Simulation summary

With hybrid DFT (HSE06), we obtain for tetragonal YOCl (P4/nmm, tetragonal) a calculated minimum direct band gap of 6.49 eV.
Calculations on SrCCl (C2/m, monoclinic) with hybrid DFT (HSE06) yield a calculated minimum direct band gap of 5.39 eV.
Calculations on Cs2PdAs2 (Cmcm, orthorhombic) with hybrid DFT (HSE06) yield a calculated minimum direct band gap of 1.78 eV.
Calculations on Mg2TiO3 (P63/mmc, hexagonal) with hybrid DFT (HSE06) yield a calculated minimum direct band gap of 2.27 eV.
With hybrid DFT (HSE06), we obtain for LuSeF (Cmcm) a calculated minimum direct band gap of 4.10 eV.
With DFT (r2SCAN), we obtain for Li2BaCaH6 (P4/mmm, tetragonal) a calculated minimum direct band gap of 2.35 eV.
With hybrid DFT (HSE06), we obtain for NaAcPo2 (R-3m, rhombohedral) a calculated minimum direct band gap of 2.29 eV.
With hybrid DFT (HSE06), we obtain for DyTaO4 (P2/c) (remark: 4f levels left out) a calculated minimum direct band gap of 6.12 eV.